When Ga8Al3 [#12] is calculated with DFT-r2SCAN, the density of states at the Fermi level is 0.37 per eV per atom.

When Ca2Ir3AgGe4 [P-4m2] is calculated with DFT-r2SCAN, the density of states at the Fermi level is 0.54 per eV per atom.

When Mg3CuGa3Ge2 [#189] is calculated with DFT-r2SCAN, the density of states at the Fermi level is 0.23 per eV per atom.

We ran DFT-r2SCAN on TmMgIn [P-62m] and found that its density of states at the Fermi level is 0.13 per eV per atom.

When La8GaSb5 [#82] is calculated with r2SCAN+rVV10, the density of states at the Fermi level is 1.06 per eV per atom.

We ran DFT-r2SCAN on MnCu3 [#139] and found that its density of states at the Fermi level is 0.31 per eV per atom.

When Ti2FeAu [#123] is calculated with DFT-r2SCAN, the density of states at the Fermi level is 0.71 per eV per atom.

We ran DFT-r2SCAN on CuAu8Al2 [#2] and found that its density of states at the Fermi level is 0.26 per eV per atom.